Calculated properties

Formula	Case	Functional	Remark	Result
bare Ru(0001)	reaction Ru(tmm)(CO)3 → C7H5O3Ru* + H* (by C-H scission; Ru(tmm)(CO)3 = tricarbonyl(trimethylenemethane)ruthenium) at a full inhibitor layer of bis(dimethylamino)dimethylsilane (bound by SiMe2(NMe2)2 → SiC6H17N2* + ½ H2; 1.9 per nm²), 1.57 nm² cell	r2SCAN+rVV10	not checked against measurements; an unconfirmed saddle; the inhibitors move aside, over an unknown barrier	apparent activation energy relative to the separated reactants 0.32 eV; energy barrier with respect to the adsorbed state 0.82 eV; TS energy on the inhibited surface relative to that on the uninhibited surface, each at its best site 3.95 eV
bare W(110) surface	reaction Hf(NMe2)4 → C8H23HfN4* + H* (by C-H scission; Hf(NMe2)4 = tetrakis(dimethylamido)hafnium) at a full inhibitor layer of CF3COOH (bound by CF3COOH → C2OF3* + O* + ½ H2; 3.4 per nm²), less one molecule per cell,, 1.48 nm² cell	optB88-vdW//r2SCAN+rVV10	not checked against measurements	apparent activation energy relative to the separated reactants -1.41 eV; TS energy on the inhibited surface relative to that on the uninhibited surface, each at its best site 1.51 eV
amorphous SiO2 surface bearing 4.1 OH groups per nm²	reaction MoF6 → MoF5* + F* at a full inhibitor layer of ethanol (bound by EtOH + OH* → C2H5O* + H2O; 3.4 per nm²), 1.45 nm² cell	rev-vdW-DF2//r2SCAN+rVV10	not checked against measurements; one patch of a glass that a learned potential made; the slab has a lower form	apparent activation energy relative to the separated reactants 0.56 eV; energy barrier with respect to the adsorbed state 0.86 eV; adsorbed-product state energy with respect to the isolated reactants 0.07 eV
amorphous Al2O3 surface bearing 7.2 OH groups per nm²	reaction O-H* + MoCl5 → O-MoCl4* + HCl at a full inhibitor layer of benzenethiol (bound by PhSH + OH* → C6H5S* + H2O; 2.7 per nm²), less one molecule per cell,, 1.11 nm² cell	HSE06-D3(BJ)//r2SCAN+rVV10	not checked against measurements; its electronic state is in doubt; one patch of a glass that a learned potential made; the slab has a lower form	apparent activation energy relative to the separated reactants -0.29 eV; energy barrier with respect to the adsorbed state 1.56 eV; TS energy on the inhibited surface relative to that on the uninhibited surface, each at its best site 1.15 eV
amorphous Si3N4 with surface densities of 4.3 NH2 and 4.3 NH per nm²	reaction N-H* + HfCp(NMe2)3 → N-Hf(C5H5)(NMe2)2* + HNMe2 (HfCp(NMe2)3 = (cyclopentadienyl)tris(dimethylamido)hafnium) at a full inhibitor layer of butylamine (bound by BuNH2 → C4H11N*; 1.7 per nm²), 1.16 nm² cell	optB88-vdW//r2SCAN+rVV10	not checked against measurements; an unconfirmed saddle; its edge-sharing tetrahedra may be unusually reactive; one patch of a glass that a learned potential made; the slab has a lower form	apparent activation energy relative to the separated reactants -0.15 eV; energy barrier with respect to the adsorbed state 1.19 eV; TS energy on the inhibited surface relative to that on the uninhibited surface, each at its best site 0.46 eV
amorphous HfO2 surface bearing 6.7 OH groups per nm²	reaction O-H* + HfCp(NMe2)3 → O-Hf(C5H5)(NMe2)2* + HNMe2 (HfCp(NMe2)3 = (cyclopentadienyl)tris(dimethylamido)hafnium) at a full inhibitor layer of 2,2,6,6-tetramethyl-3,5-heptanedione (enol) (bound by Hthd + OH* → C11H19O2* + H2O; 1.7 per nm²), 1.19 nm² cell	ωB97M-V//r2SCAN+rVV10	not checked against measurements; from a constrained structure, not a true saddle; one patch of a glass that a learned potential made	apparent activation energy relative to the separated reactants 3.49 eV; energy barrier with respect to the adsorbed state 4.38 eV; TS energy on the inhibited surface relative to that on the uninhibited surface, each at its best site 5.30 eV
bare Cu(111)	reaction HfCp(NMe2)3 → C11H22HfN3* + H* (by C-H scission; HfCp(NMe2)3 = (cyclopentadienyl)tris(dimethylamido)hafnium) at a full inhibitor layer of benzotriazole (bound by benzotriazole → C6H4N3* + ½ H2; 4.7 per nm²), less one molecule per cell,, 1.48 nm² cell	r2SCAN+rVV10	not checked against measurements; the inhibitors move aside, over an unknown barrier	apparent activation energy relative to the separated reactants 1.47 eV; energy barrier with respect to the adsorbed state 2.30 eV; TS energy on the inhibited surface relative to that on the uninhibited surface, each at its best site 2.11 eV